compound  space group  method  result
RbBiOsO6  P312  DFT-r2SCAN  nearest neighbours (Os–O) 1.87 Å; nearest neighbours (Bi–O) 2.26 Å; nearest neighbours (Rb–O) 2.91 Å
CuPdGaO₄  Imma  DFT-r2SCAN  nearest neighbours (Cu–O) 1.98 Å; nearest neighbours (Ga–O) 1.99 Å; nearest neighbours (Pd–O) 2.04 Å
AmTa₃O₉  P2₁/m  DFT-r2SCAN  nearest neighbours (Ta–O) 1.84 Å; nearest neighbours (Am–O) 2.42 Å
ordered Na₀.₅Li₀.₅LaTi₂O₆  P1  DFT-r2SCAN  nearest neighbours (Ti–O) 1.82 Å; nearest neighbours (Li–O) 2.06 Å; nearest neighbours (Na–O) 2.30 Å; nearest neighbours (La–O) 2.45 Å